crystal, symmetry, system, theory, remark, result
GdCu4Al8, I4/mmm, -, DFT (r2SCAN), -, largest atomic moment 7.14 μB; magnetisation 0.00 T; size of the spin polarisation at Fermi level 0.0 %; lead of parallel spins over the best other order -5 meV per magnetic atom
orthorhombic Ca2Ge, -, -, DFT (r2SCAN), -, density 3.04 g/cm³; energy above competing phases -74 meV/atom; cohesive energy 3.41 eV/atom
BeScAlO4, Pnma, -, DFT (r2SCAN), -, density 3.66 g/cm³; energy above competing phases 1 meV/atom; cohesive energy 6.67 eV/atom
Sn solute in Ag under −1.5 GPa at T = 425 °C, -, -, DFT (PBEsol), positive pressure is hydrostatic tension, solute-vacancy binding energy 0.187 eV; exchange barrier 0.511 eV; attempt frequency 2.06 THz
tetragonal LiCuIn2Se4, I-4, -, r2SCAN+rVV10, -, formation energy -0.78 eV per atom
rhombohedral Sc2CCl2, R-3m, -, optB88-vdW, -, "barrier to sliding 1.03 meV/Å²; barrier to sliding, at the harder gap if there are two 1.03 meV/Å²"
"SnS, doped with 10^19.42 cm⁻³ Na and 10^20.7 cm⁻³ Ge, grown at 200 °C with anion share 1", -, -, HSE (33% exact exchange) defect energies in mass action, -, log10 of the holes per cm³ 19.42; log10 of the compensating charge per cm³ 14.25; log10 of the solubility per cm³ 17.45; supersaturation 0.250 eV
Sn in Cu at 380 °C and −0.8 GPa, -, -, PBEsol energies in the five-frequency model, positive pressure is hydrostatic tension, activation energy of the solute's diffusion 1.83 eV
HfTi4Te4, I4/m, -, DFT (r2SCAN), -, net magnetic moment 0.00 μB per atom
LiTl3Cl6, R-3, -, r2SCAN+rVV10, -, density 5.39 g/cm³; energy above competing phases 9 meV/atom; cohesive energy 2.96 eV/atom
RhSbS, Pmn21, (120) surface, r2SCAN+rVV10, -, surface energy 1.33 J/m²
Heusler Fe2VAl, -, (110) facet, DFT (r2SCAN), "on (110), nearest to Fe", energy of H2's fragments side by side in r2SCAN -2.12 eV